## a-SiO2 with a surface OH coverage of 4.1 per nm², reaction O-[C3H9Si]* + Ta(NMe2)5 → O-Ta(NMe2)4* + [C3H9Si]NMe2 (Ta(NMe2)5 = pentakis(dimethylamido)tantalum) at a full inhibitor layer of (dimethylamino)trimethylsilane (bound by SiMe3(NMe2) + H* → SiC3H9* + C2H7N; 2.8 per nm²), in-plane cell area 1.45 nm², pressure of the gas 10 Pa
transition-state theory on r²SCAN+rVV10 results
remark: not checked against measurements; from a constrained structure, not a true saddle; one patch of a glass that a learned potential made; the slab has a lower form; with estimated vibrations
log10 of the first-order pre-exponential factor for reaction of the adsorbed species in s⁻¹ at 250 °C: 12.7
log10(k/s⁻¹) from the adsorbed state at 250 °C: -21.4

## bare W(110), reaction [I]* + Hf(NMe2)4 → NMe2* + [I]Hf(NMe2)3 (Hf(NMe2)4 = tetrakis(dimethylamido)hafnium) at a full inhibitor layer of iodoethane (bound by EtI → C2H4* + I* + ½ H2; 2.7 per nm²), less one molecule per cell,, 1.48 nm² cell, gas at 10 Pa
transition-state theory on r²SCAN+rVV10 results
remark: not checked against measurements; from a constrained structure, not a true saddle; the reference layer relaxed to a lower form; with estimated vibrations
log10 of the first-order pre-exponential factor for reaction of the adsorbed species in s⁻¹ at 250 °C: 8.5
log10(k/s⁻¹) from the adsorbed state at 250 °C: 1.7